Simulation summary

LiI (lithium iodide), (110)-oriented slab, around 11 Å in thickness; PBEsol; electron affinity: 2.23 eV
Ge1 O4 Sn1 in C2; MACE-MPA-0 (machine-learned potential); formation energy: -1.63 eV/atom
Br1 Cl5 Cs2 Sn1 in I4mm, (1 0 0) surface plane, 14.8 Å thick film; PBEsol; ionization energy: 7.00 eV
Ge1 W1 in P2₁3, (0 0 1) surface plane, 12.5 Å thick film; r2SCAN; surface energy: 1.83 J/m2
Br3 Cl1 Mg2 in P2/m; HSE06@PBE; calculated smallest direct gap: 5.792 eV
Sc2Al in P63/mmc, (11-20) surface, 7.3 Å film; PBE; surface energy: 1.28 J/m2
SnSi2CGe2 in P1, Bi substituting for Sn (next to 2 C and 2 Ge), 1 in 6; r2SCAN; lattice constant a: 3.697 Å; lattice constant b: 7.721 Å; lattice constant c: 8.550 Å; mean distance from the doped site to its 4 nearest neighbours: 2.698 Å; change in volume per atom: 0.744 %
C1 Sc2 Se1 in R3̄m; PBE; density of states within about 0.2 eV of the Fermi level: 0.084 states/eV per atom
GeSiO4 in Pmn21, (100) surface, 4.2 Å film; PBE+D3(BJ); ionization energy: 7.22 eV
As1 Nb2 P3 W2 in Fmm2, neutral W-site vacancy (VW), 24-atom cell, chemical potentials of the pure elements; PBEsol; formation energy: 1.59 eV
beta-trilithium antimonide, (1 1 0) surface plane, 4.6 Å thick film; PBEsol (remark: doubtful: it includes the strain energy of another functional's geometry); surface energy: 0.56 J/m2
Mo4Se3Te5 in Pm; r2SCAN+rVV10; density of states within about 0.4 eV of the Fermi level: 0.297 states/eV per atom
Al1 Rh1 Th1 in P31m, neutral interstitial B (Bᵢ), 27-atom supercell; r2SCAN; largest shift of a host atom: 0.443 Å
Ge2 O1 Se7 Sn2, freestanding sheet; PW91 (remark: doubtful: it includes the strain energy of another functional's geometry); energy of mixing from SnGeO4 and SnGeSe4 as such sheets: 79.39 meV/atom
Ba2FeTaO6 in P4/mmm, N substituting for O (next to 1 Ta), 4.17% N; PBE (remark: doubtful: the average over energy may be far from the value at the Fermi level itself, and can even change the other way); density of states within about 0.4 eV of the Fermi level: 0.170 states/eV per atom; spin polarisation near the Fermi level: -37.92 %
Mg5 Se7 Zn2 in Immm; MS2; hole mass (harmonic mean over directions): 0.508 m_e